Relaxed structures from a DFT study of these cases:
- N on O's site with added F near the interface of amorphous Al2O3 on amorphous InGaZnO4
- N on O's site near the interface of amorphous Al2O3 on amorphous InGaZnO4

They can include metastable forms and reference structures, such as a clean host or a free molecule. Learned potentials proposed many of the starting structures, and made any amorphous part.

A periodic cell (Al52FGa20In20NO157Zn20), relaxed in r2SCAN:
271
Lattice="11 0 0 0 11 0 0 0 25.6374" pbc="T T T"
Ga 8.295 3.696 0.326
O 7.556 9.453 0.274
O 0.287 9.911 0.275
In 2.527 3.896 0.471
Zn 3.533 0.527 0.693
O 5.688 7.154 0.686
Zn 6.931 0.227 0.756
Ga 5.762 5.27 1.009
O 8.922 5.302 1.089
In 10.899 6.14 1.095
In 3.538 7.473 1.128
O 1.374 7.696 1.128
In 9.41 9.101 1.094
O 5.88 3.153 1.198
O 3.882 5.263 1.426
O 9.048 2.622 1.643
O 3.345 9.784 1.579
O 3.084 2.202 1.652
Zn 10.953 2.884 1.71
O 0.353 0.962 1.784
Zn 1.467 9.617 1.884
O 0.879 4.515 2.145
O 5.836 0.266 2.455
O 9.683 7.514 2.522
O 8.761 10.559 2.556
Ga 5.798 2.112 2.664
O 6.347 5.415 2.843
Zn 8.494 5.778 2.983
O 4.24 7.64 3.103
Ga 10.346 0.269 3.168
Zn 4.475 4.723 3.327
Ga 2.805 2.031 3.451
Zn 8.778 2.812 3.534
O 0.428 9.728 3.544
In 4.268 9.846 3.47
O 1.187 6.823 3.741
O 4.566 2.786 3.913
Ga 1.254 4.962 3.924
O 7.09 2.101 3.991
Ga 10.784 7.963 3.962
O 2.901 0.353 4.094
In 6.058 7.162 4.12
O 9.381 4.492 4.202
O 1.552 3.029 4.296
In 7.317 10.898 4.311
O 10.053 1.446 4.548
O 3.095 5.168 4.55
Zn 2.972 7.131 4.626
O 5.974 9.257 4.567
O 7.925 6.796 4.941
Zn 1.663 10.198 5.098
O 3.115 8.945 5.218
Zn 10.794 3.095 5.55
Ga 5.657 2.443 5.599
O 8.796 10.144 5.576
O 10.571 8.03 5.744
O 0.669 4.913 5.786
O 4.926 6.811 5.879
O 6.228 0.739 5.973
In 8.332 4.876 5.999
O 6.367 4.088 6.122
In 2.52 3.903 6.229
In 8.644 8.253 6.549
In 9.816 0.625 6.642
O 3.975 2.407 6.574
In 4.757 8.754 6.593
O 9.143 2.957 6.763
Zn 0.138 6.459 6.782
O 0.826 10.627 6.78
O 1.057 2.424 6.984
Zn 2.575 0.867 7.226
Zn 5.347 5.428 7.165
O 9.23 6.203 7.402
O 6.807 8.881 7.498
O 4.082 10.506 7.537
O 1.603 7.42 7.628
O 3.583 4.723 7.89
Ga 0.85 9.097 7.937
In 6.283 0.052 7.971
O 8.382 0.631 8.182
Ga 4.172 2.899 8.487
O 10.082 8.902 8.503
O 5.918 2.123 8.563
In 7.97 2.777 8.58
Zn 2.883 6.611 8.769
O 4.473 8.089 8.767
In 0.496 2.87 8.945
O 2.783 1.743 8.991
N 6.144 5.672 8.967
O 7.313 4.791 9.15
Zn 9.221 5.547 9.337
O 1.952 9.724 9.305
Ga 3.792 9.751 9.346
In 6.57 7.854 9.389
O 10.895 0.942 9.461
O 9.651 3.647 9.612
O 5.238 10.727 9.949
O 1.71 4.078 10.044
F 7.602 9.684 9.995
Zn 1.649 0.408 10.114
In 9.174 0.066 10.189
Ga 9.967 8.028 10.163
O 10.936 6.487 10.283
O 8.325 7.115 10.304
O 4.513 3.407 10.372
Ga 4.96 5.218 10.424
Zn 5.837 1.656 10.574
O 7.851 1.708 10.602
O 3.43 6.359 10.584
Ga 2.825 3.075 11.195
O 10.034 9.465 11.323
O 2.091 1.456 11.625
In 1.055 5.336 11.63
O 3.384 9.323 11.641
In 9.154 2.888 11.733
Ga 4.268 7.518 11.866
O 5.565 5.928 12.034
Zn 7.659 6.356 12.043
O 5.88 8.505 11.992
Zn 5.12 10.367 12.052
O 5.106 1.283 12.306
O 10.981 3.574 12.306
O 2.801 4.311 12.544
O 8.196 4.591 12.452
O 10.029 1.028 12.662
Ga 0.858 1.272 12.959
Ga 9.863 9 13.104
O 8.342 7.848 13.236
Ga 2.332 9.106 13.203
Zn 4.357 4.918 13.417
O 3.31 7.359 13.414
O 0.592 8.255 13.388
O 0.463 5.604 13.648
Ga 5.91 2.028 13.723
Ga 6.682 8.515 13.736
O 7.766 2.192 13.762
O 1.534 10.742 13.779
O 5.875 3.857 14.02
Al 0.058 3.955 14.104
Al 7.75 4.062 14.072
O 6.335 10.269 14.058
O 0.915 2.411 14.363
Al 0.643 6.987 14.635
O 9.567 9.976 14.622
In 9.294 1.089 14.774
O 9.426 3.737 14.877
O 7.503 5.591 15.047
O 3.116 9.24 15.03
O 5.757 7.628 15.21
O 4.148 5.709 15.319
Al 3.668 7.523 15.26
O 5.349 1.469 15.427
Al 1.935 10.456 15.517
O 10.239 7.261 15.644
O 2.005 6.766 15.678
Al 6.217 10.942 15.668
O 3.084 3.392 15.816
Al 5.849 5.711 15.803
O 0.688 4.251 16.035
Al 1.423 2.496 16.086
Al 2.473 5.048 16.058
Al 8.67 6.516 16.06
Al 9.863 9.002 16.097
O 7.854 0.326 16.244
O 2.26 0.963 16.295
O 0.529 9.671 16.347
Al 4.612 2.777 16.427
O 8.213 8.267 16.371
O 10.542 1.862 16.536
Al 9.814 3.558 16.689
O 5.751 4.128 16.776
O 5.554 9.762 16.793
Al 6.534 8.232 16.914
O 8.952 5.155 17.203
O 8.076 2.825 17.275
O 3.966 7.675 17.277
O 6.673 6.402 17.363
Al 7.285 4.352 17.621
Al 7.905 1.163 17.794
O 2.522 5.218 17.834
O 2.785 10.181 17.77
O 4.303 1.959 17.947
Al 4.227 9.308 17.855
Al 2.659 1.044 18.142
O 1.565 2.578 18.051
Al 1.044 9.599 18.052
Al 2.752 6.88 18.322
O 10.347 3.526 18.506
O 10.202 9.107 18.513
Al 10.895 1.783 18.609
Al 1.173 4.302 18.645
O 1.391 7.956 18.553
O 6.489 0.542 18.665
O 6.745 8.509 18.712
O 0.877 0.202 18.829
O 9.323 0.822 18.783
O 0.145 5.756 18.913
Al 7.216 6.8 19.145
Al 9.475 5.062 19.204
O 7.473 4.758 19.335
O 8.958 6.851 19.324
Al 10.716 7.455 19.26
Al 5.124 1.528 19.483
Al 9.496 10.296 19.646
O 4.573 9.347 19.658
Al 6.395 9.977 19.792
O 3.347 0.912 19.913
O 3.469 6.737 19.942
O 1.899 4.23 20.348
O 0.458 1.914 20.438
O 5.965 6.4 20.362
O 5.997 2.811 20.475
O 8.008 10.158 20.514
Al 0.986 0.201 20.709
Al 4.852 7.77 20.75
Al 6.173 4.633 20.785
O 5.58 0.359 20.899
O 9.767 4.724 20.94
O 2.091 9.763 20.873
O 0.114 7.499 21.001
Al 3.773 10.493 20.953
Al 2.958 5.473 21.058
O 10.461 10.355 21.082
Al 1.303 2.989 21.477
O 6.205 8.776 21.494
O 4.39 4.583 21.657
Al 6.597 1.66 21.831
Al 0.048 5.798 21.798
Al 1.677 8.172 21.778
O 3.618 8.198 22.033
Al 7.602 9.613 22.142
O 1.816 6.264 22.152
O 8.271 2.326 22.259
O 7.208 4.843 22.305
Al 8.895 4.171 22.389
O 1.004 0.477 22.534
O 2.695 2.466 22.529
O 0.399 3.938 22.633
O 3.875 10.925 22.782
Al 4.152 3.375 22.935
Al 10.625 10.241 22.872
O 7.001 0.095 23.033
O 9.069 9.075 23.002
O 9.798 5.94 23.101
O 5.609 2.384 23.154
Al 2.471 0.851 23.318
O 0.787 8.863 23.292
Al 6.599 5.739 23.706
O 5.036 6.406 23.668
Al 4.151 7.875 23.659
Al 9.278 7.462 23.769
Al 5.359 10.803 23.763
Al 8.695 1.687 23.876
O 10.01 0.522 24.206
O 9.308 3.52 24.225
O 7.585 7.146 24.22
Al 0.091 3.915 24.331
O 5.361 9.098 24.275
O 4.068 3.472 24.713
O 2.837 8.004 24.796
O 2.134 0.548 24.983
Al 5.712 2.595 25.046
Al 1.053 8.398 25.027
O 6.694 4.569 25.09
O 7.506 1.917 25.195
O 1.007 5.145 25.18
O 10.259 7.678 25.234
Al 6.553 8.196 25.227
O 5.2 0.773 25.265
O 0.581 2.587 25.395
Al 0.431 0.743 25.545

A periodic cell (Al52FGa20In20NO157Zn20, charge -1, net moment 1 μB), relaxed in r2SCAN:
271
Lattice="11 0 0 0 11 0 0 0 25.6374" pbc="T T T"
O 7.475 9.414 0.227
O 0.281 9.802 0.244
Ga 8.293 3.606 0.335
In 2.498 3.792 0.488
O 5.533 7.095 0.649
Zn 3.518 0.401 0.711
Zn 7.024 0.266 0.795
O 9.015 5.196 0.975
In 10.904 6.062 1.025
In 9.351 8.996 0.961
Ga 5.733 5.173 1.083
O 5.821 3.127 1.206
In 3.48 7.335 1.208
O 1.345 7.589 1.19
O 3.841 5.15 1.5
O 2.893 2.02 1.611
O 0.308 0.836 1.724
O 9.009 2.575 1.732
O 3.227 9.719 1.744
Zn 10.946 2.782 1.755
Zn 1.309 9.438 1.954
O 0.89 4.484 2.066
O 8.688 10.572 2.282
O 9.604 7.524 2.436
O 5.944 0.441 2.486
O 6.62 5.563 2.656
Ga 5.663 2.251 2.788
Zn 8.539 5.777 2.833
Ga 10.252 0.181 3.044
O 3.862 7.274 3.314
Ga 2.618 1.956 3.427
Zn 3.926 4.779 3.481
Zn 8.741 2.738 3.64
O 0.249 9.634 3.595
In 4.018 9.581 3.645
O 4.225 2.81 3.788
Ga 0.653 4.671 3.912
In 7.229 10.496 3.903
O 1.002 2.666 3.962
O 6.891 2.707 4.098
O 9.753 4.395 4.077
O 5.903 8.94 4.052
Ga 10.114 7.978 4.247
O 0.445 6.605 4.274
In 5.994 6.81 4.252
O 2.884 0.394 4.45
O 9.774 1.194 4.499
O 2.354 4.913 4.648
Zn 2.333 6.987 4.59
O 8.255 6.635 4.779
O 8.75 9.352 4.912
O 5.114 5.041 5.043
Zn 1.423 10.147 5.126
O 2.839 8.828 5.263
Ga 5.931 3.424 5.534
Zn 0.32 2.191 5.732
O 7.188 0.389 5.786
In 8.944 4.851 5.971
In 9.283 0.008 6.213
O 10.39 8.223 6.176
Zn 3.315 1.146 6.422
O 5.977 7.337 6.388
F 3.298 6.532 6.481
In 8.144 7.925 6.547
O 4.544 2.658 6.571
In 2.846 4.382 6.648
O 0.4 10.859 6.596
N 7.171 4.11 6.829
In 4.2 8.409 6.848
O 1.855 2.459 6.909
O 9.951 3.052 6.854
Zn 0.191 6.779 7.128
O 4.386 10.569 7.159
O 0.919 5.079 7.312
Zn 5.899 5.573 7.338
O 9.213 6.3 7.536
In 6.491 0.009 7.724
O 1.549 8 7.763
Ga 0.742 9.637 7.971
O 8.617 0.636 8.077
O 7.34 9.094 8.064
In 8.174 2.725 8.152
O 4.299 4.692 8.222
Ga 4.621 2.823 8.55
In 0.314 3.472 8.577
O 6.256 1.94 8.678
O 4.253 8.483 8.94
O 10.207 9.366 8.944
O 3.525 1.372 9.075
Ga 3.915 10.453 9.079
Zn 8.359 5.7 9.239
O 2.038 10.163 9.223
O 6.307 6.184 9.267
O 9.237 3.983 9.498
Zn 2.362 7.72 9.506
O 10.938 1.605 9.595
Zn 1.716 1.008 9.839
In 6.401 8.333 9.768
O 5.673 10.508 9.843
In 9.537 0.115 10.005
O 1.835 3.975 9.955
Ga 4.836 5.343 10.17
Ga 10.111 8.116 10.348
O 4.736 3.474 10.436
O 8.445 7.272 10.411
O 0.626 7.104 10.474
Zn 6.206 1.379 10.602
O 3.369 6.503 10.625
O 8.13 1.466 10.685
Ga 3.026 3.089 11.153
In 9.277 2.944 11.515
O 9.855 9.566 11.502
O 2.255 1.499 11.647
In 1.349 5.432 11.566
O 3.415 9.339 11.817
O 5.542 5.996 11.931
Ga 4.295 7.539 11.947
Zn 7.622 6.331 12.05
O 5.953 8.567 11.952
O 10.991 3.841 12.085
O 5.254 1.278 12.259
Zn 5.003 10.392 12.319
O 8.198 4.55 12.391
O 2.924 4.333 12.486
O 10.203 1.256 12.801
Ga 1.042 1.341 13.01
Ga 9.85 8.995 13.233
O 8.351 7.788 13.313
Ga 2.319 9.112 13.296
Zn 4.45 4.983 13.358
O 3.332 7.323 13.482
O 0.596 8.282 13.494
Ga 5.955 2.078 13.717
O 0.691 5.608 13.698
Al 0.041 4.009 13.848
Ga 6.727 8.494 13.783
O 7.794 2.216 13.882
O 1.585 10.793 13.859
O 5.916 3.9 13.997
Al 7.823 4.063 14.046
O 6.262 10.23 14.061
O 1.071 2.655 14.305
Al 0.692 6.981 14.712
O 9.552 9.96 14.734
In 9.341 1.081 14.776
O 9.543 3.885 14.826
O 7.523 5.58 15.036
O 3.149 9.235 15.074
O 5.768 7.617 15.208
O 4.175 5.7 15.347
Al 3.705 7.513 15.307
O 5.322 1.46 15.385
Al 1.983 10.459 15.589
O 10.267 7.244 15.698
Al 6.205 10.944 15.67
Al 5.875 5.657 15.801
O 2.042 6.784 15.781
O 3.103 3.405 15.861
Al 1.431 2.534 16.08
Al 2.535 5.063 16.118
Al 8.69 6.491 16.055
O 7.836 0.308 16.232
Al 9.879 8.982 16.228
O 2.279 1 16.294
O 10.578 1.881 16.41
Al 4.62 2.754 16.428
O 0.747 4.266 16.413
O 8.209 8.227 16.383
O 0.571 9.653 16.365
Al 9.888 3.582 16.661
O 5.783 4.078 16.764
O 5.567 9.754 16.797
Al 6.529 8.201 16.926
O 8.11 2.791 17.23
O 8.949 5.13 17.203
O 4.008 7.682 17.309
O 6.654 6.372 17.362
Al 7.311 4.298 17.614
O 2.801 10.187 17.739
Al 7.918 1.142 17.774
O 4.33 1.927 17.945
O 2.639 5.217 17.894
Al 4.25 9.316 17.874
Al 2.677 1.048 18.147
O 1.563 2.513 18.108
Al 1.076 9.578 18.061
Al 2.785 6.886 18.346
O 10.169 9.063 18.426
O 10.313 3.467 18.518
Al 1.152 4.304 18.47
O 1.403 7.946 18.578
O 6.512 0.52 18.67
O 9.348 0.779 18.745
Al 10.915 1.768 18.688
O 6.747 8.479 18.718
O 0.122 5.736 18.835
O 0.869 0.15 18.856
Al 7.205 6.757 19.142
Al 9.475 5.021 19.194
Al 10.71 7.409 19.239
O 7.463 4.72 19.327
O 8.948 6.818 19.332
Al 5.144 1.497 19.485
Al 9.498 10.252 19.617
O 4.577 9.328 19.669
Al 6.404 9.944 19.801
O 3.367 0.884 19.906
O 3.464 6.743 19.979
O 1.843 4.225 20.299
O 5.959 6.365 20.367
O 0.437 1.849 20.481
O 5.997 2.777 20.479
O 8.021 10.13 20.513
Al 0.982 0.138 20.727
Al 6.162 4.597 20.789
Al 4.851 7.736 20.787
O 5.593 0.327 20.899
O 9.764 4.676 20.921
O 2.109 9.724 20.865
Al 2.936 5.424 21.026
O 0.124 7.439 20.975
Al 3.784 10.472 20.959
O 10.467 10.263 21.058
Al 1.298 2.983 21.439
O 6.211 8.749 21.488
O 4.362 4.524 21.632
Al 6.583 1.628 21.844
Al 0.051 5.737 21.789
Al 1.69 8.117 21.762
O 1.817 6.217 22.15
O 3.611 8.173 22.064
Al 7.6 9.585 22.145
O 8.26 2.273 22.245
O 7.196 4.796 22.308
Al 8.893 4.135 22.383
O 0.991 0.395 22.543
O 2.668 2.42 22.512
O 0.389 3.9 22.616
O 3.883 10.909 22.775
Al 4.127 3.333 22.933
Al 10.62 10.158 22.86
O 6.991 0.053 23.048
O 9.056 9.004 22.99
O 9.757 5.878 23.063
O 5.594 2.351 23.163
Al 2.459 0.803 23.313
O 0.796 8.795 23.27
O 5.023 6.347 23.618
Al 6.577 5.668 23.73
Al 9.233 7.382 23.746
Al 4.112 7.8 23.69
Al 5.348 10.757 23.791
Al 8.69 1.633 23.861
O 9.985 0.435 24.19
O 9.309 3.444 24.199
Al 0.093 3.825 24.319
O 7.551 7.088 24.259
O 5.304 9.046 24.268
O 4.032 3.421 24.711
O 2.81 7.918 24.848
O 2.135 0.435 24.967
Al 1.047 8.326 25.007
Al 5.68 2.561 25.069
O 6.675 4.504 25.101
O 1.035 5.06 25.124
O 7.509 1.88 25.199
O 10.276 7.588 25.167
Al 6.47 8.136 25.241
O 5.18 0.727 25.288
O 0.552 2.491 25.379
Al 0.43 0.648 25.519

A periodic cell (Al52FGa20In20NO157Zn20, charge +6), relaxed in r2SCAN:
271
Lattice="11 0 0 0 11 0 0 0 25.6374" pbc="T T T"
Ga 8.24 3.567 0.178
O 0.271 9.736 0.182
O 7.493 9.405 0.298
In 2.478 3.791 0.451
Zn 6.944 0.242 0.683
Zn 3.495 0.503 0.657
O 5.637 7.122 0.707
Ga 5.713 5.202 0.899
In 10.871 5.948 0.867
In 9.383 8.924 0.936
O 8.93 5.101 0.989
O 5.845 3.193 1.145
In 3.515 7.353 1.099
O 1.365 7.51 1.135
Zn 10.747 2.633 1.454
O 3.833 5.177 1.472
O 0.262 0.758 1.668
O 3.016 2.118 1.668
O 8.809 2.49 1.696
Zn 1.462 9.466 1.73
O 3.332 9.854 1.726
O 0.775 4.223 1.936
O 9.768 7.278 2.322
O 6.382 0.63 2.541
O 8.907 10.159 2.614
Ga 6.381 2.463 2.686
O 6.364 5.417 2.719
Zn 8.474 5.648 2.786
O 4.134 7.551 3.138
Ga 10.488 10.905 3.095
Zn 4.492 4.727 3.304
Ga 3.183 2.13 3.441
O 0.613 9.415 3.529
Zn 9.213 2.675 3.58
Ga 0.759 4.558 3.729
Ga 10.842 7.651 3.739
In 3.854 9.74 3.692
O 4.879 2.825 3.889
In 6.115 7.16 3.89
O 1.183 6.332 3.951
O 7.402 3.064 4.132
O 9.937 4.445 4.089
In 7.367 10.629 4.071
O 10.316 1.233 4.399
O 1.929 3.252 4.356
O 5.803 9.277 4.436
O 2.948 0.614 4.508
Zn 2.922 6.89 4.527
O 8.114 6.56 4.589
O 3.948 5.313 5.093
Zn 1.097 1.381 5.27
O 3.011 8.689 5.362
Ga 6.177 2.649 5.535
O 10.527 7.812 5.532
O 8.68 9.931 5.512
Zn 1.113 9.093 5.715
In 8.788 4.789 5.799
O 7.018 1.011 5.865
O 5.95 6.996 6.002
In 2.775 4.07 6.292
In 8.447 7.986 6.264
In 9.454 0.663 6.396
Zn 3.461 1.03 6.507
In 4.865 8.652 6.506
O 0.449 10.773 6.484
O 4.597 2.657 6.607
Zn 5.446 5.329 6.649
O 9.59 2.86 6.746
O 6.987 4.034 6.696
O 1.892 2.205 6.855
O 0.967 4.858 6.984
Zn 0.251 6.616 6.985
O 4.614 10.648 7.105
O 9.204 6.222 7.353
O 1.141 8.224 7.623
O 6.98 8.923 7.559
In 6.663 0.041 7.768
O 4.163 4.79 7.993
In 0.371 3.087 8.069
Ga 0.616 10.047 8.222
O 8.554 0.805 8.346
In 8.056 2.92 8.31
O 4.248 8.377 8.514
Ga 4.587 2.808 8.574
O 6.262 2.034 8.891
O 9.998 9.471 8.936
Ga 3.969 10.339 8.938
O 0.212 0.973 8.985
O 3.6 1.257 8.992
Zn 2.374 7.866 9.033
O 9.648 3.861 9.321
Zn 9.452 5.838 9.263
O 2.157 9.989 9.328
In 6.275 8.238 9.432
Ga 4.027 5.459 9.749
O 5.709 10.321 9.698
Zn 1.897 0.939 9.941
O 1.367 3.391 9.976
O 8.136 7.448 10.133
In 9.665 0.195 10.246
O 7.207 4.731 10.169
O 2.55 6.415 10.226
O 4.343 3.676 10.256
Ga 9.871 8.245 10.305
O 10.781 6.686 10.417
O 5.231 6.687 10.479
Zn 6.104 1.097 10.634
F 7.825 0.296 11.138
In 10.59 3.248 11.109
Ga 2.834 3.142 11.172
N 7.561 4.191 11.214
O 7.837 2.995 11.299
O 10.059 9.536 11.586
O 2.393 1.461 11.731
O 10.494 1.35 11.877
Zn 7.546 6.984 11.937
Ga 4.328 7.621 11.852
O 3.627 9.412 11.864
In 1.324 6.028 12.008
O 5.245 1.197 12.296
O 7.727 4.934 12.277
O 2.747 4.446 12.392
O 10.71 4.673 12.491
O 5.987 8.011 12.57
Zn 5.008 10.35 12.774
O 2.91 7.184 12.915
Ga 1.054 1.192 12.958
Ga 2.287 9.004 13.179
Ga 9.905 9.003 13.316
O 8.449 7.856 13.42
O 0.538 8.072 13.508
Ga 5.933 2.03 13.729
O 5.798 3.873 13.809
Zn 3.924 4.43 13.834
O 1.448 10.619 13.775
O 7.753 2.253 13.979
Al 7.674 4.088 14.141
O 0.745 2.524 14.174
Al 0.012 4.18 14.22
Ga 6.853 8.458 14.209
O 6.274 10.22 14.245
O 1.15 5.557 14.339
O 9.525 10.059 14.756
O 9.353 4.012 14.853
O 3.144 9.143 14.903
In 9.092 1.077 15.012
O 7.337 5.65 14.993
Al 0.648 7.119 15.028
O 3.994 5.804 15.284
O 5.235 1.5 15.393
O 5.6 7.634 15.418
O 3 3.464 15.592
Al 3.684 7.59 15.619
Al 1.965 10.363 15.561
Al 5.719 5.762 15.838
O 10.107 7.262 15.829
Al 6.071 10.991 15.831
Al 1.246 2.45 16.007
Al 2.237 5.123 15.967
O 2.187 0.982 16.141
Al 8.503 6.498 16.123
O 2 7.022 16.119
O 0.528 4.149 16.191
O 7.976 8.312 16.196
Al 9.735 9.03 16.314
O 0.531 9.526 16.257
O 7.716 0.272 16.387
O 10.424 1.861 16.405
Al 4.465 2.805 16.405
Al 9.729 3.576 16.705
O 5.645 4.143 16.696
O 5.414 9.778 16.892
Al 6.392 8.234 17.048
O 7.963 2.801 17.237
O 8.833 5.114 17.21
O 6.661 6.381 17.377
O 3.999 7.678 17.446
Al 7.168 4.329 17.63
O 2.69 10.152 17.56
O 2.473 5.139 17.76
Al 7.793 1.184 17.898
O 4.181 1.96 17.896
O 1.456 2.498 17.978
Al 4.122 9.338 17.982
Al 0.96 9.556 17.984
Al 2.558 1.025 18.082
Al 2.607 6.828 18.276
O 10.017 9.11 18.276
O 10.244 3.452 18.503
Al 1.111 4.248 18.565
O 1.287 7.974 18.609
O 6.365 0.538 18.693
Al 10.829 1.751 18.694
O 0.815 0.139 18.763
O 9.262 0.807 18.776
O 0.076 5.703 18.804
O 6.718 8.492 18.774
Al 9.403 5.01 19.183
Al 7.16 6.757 19.199
Al 10.65 7.375 19.238
O 7.377 4.737 19.335
O 8.905 6.823 19.287
Al 5 1.514 19.468
Al 9.398 10.245 19.588
O 4.5 9.333 19.705
O 3.28 0.826 19.83
O 3.351 6.701 19.908
Al 6.316 9.957 19.861
O 1.852 4.155 20.263
O 0.428 1.813 20.426
O 5.876 2.798 20.425
O 5.872 6.374 20.366
O 7.947 10.173 20.521
Al 0.94 0.094 20.679
Al 4.756 7.723 20.747
Al 6.068 4.603 20.778
O 2.064 9.696 20.838
O 5.497 0.35 20.926
O 9.698 4.663 20.892
Al 2.882 5.411 21.014
O 0.042 7.404 20.963
O 10.433 10.203 20.974
Al 3.714 10.468 20.977
Al 1.284 2.927 21.415
O 6.138 8.767 21.485
O 4.31 4.546 21.66
Al 1.634 8.069 21.715
Al 6.508 1.668 21.767
Al 10.987 5.7 21.775
O 3.55 8.118 22.032
O 1.745 6.181 22.119
Al 7.557 9.567 22.14
O 8.184 2.264 22.169
Al 8.819 4.094 22.34
O 7.136 4.794 22.257
O 0.931 0.36 22.507
O 2.635 2.378 22.497
O 0.354 3.865 22.538
Al 10.573 10.1 22.79
O 3.825 10.864 22.784
Al 4.072 3.319 22.92
O 9.027 8.971 22.935
O 7.026 0.07 23.069
O 5.528 2.309 23.131
O 9.714 5.82 23.059
O 0.753 8.747 23.22
Al 2.399 0.763 23.29
Al 6.552 5.708 23.65
Al 4.113 7.859 23.649
Al 8.544 1.465 23.74
O 4.996 6.39 23.722
Al 9.221 7.355 23.681
Al 5.328 10.79 23.749
O 9.913 0.354 24.137
O 9.262 3.398 24.138
Al 0.045 3.743 24.219
O 7.543 7.102 24.216
O 5.325 9.081 24.255
O 4.011 3.41 24.707
O 2.819 7.99 24.82
Al 1.03 8.269 24.93
O 2.104 0.421 24.959
Al 5.656 2.555 25.009
O 6.654 4.516 24.996
O 1.011 4.971 25.043
O 7.456 1.868 25.127
O 10.256 7.532 25.126
Al 6.492 8.155 25.203
O 5.177 0.728 25.286
O 0.494 2.401 25.278
Al 0.367 0.562 25.416
